Simulation summary

[r2SCAN meta-GGA] Li2ThWN4 [Pc]: net magnetic moment = 0.00 μB per atom
[r2SCAN meta-GGA] CoGe2 [Fm-3m], (111) slab, no spin: work function = 4.89 eV
[rev-vdW-DF2] SnLiNaS2 [Cmc2_1]: volume = 20.8 Å³ per atom
[r2SCAN meta-GGA] MgZr7O15 [P-1]: volume = 11.6 Å³ per atom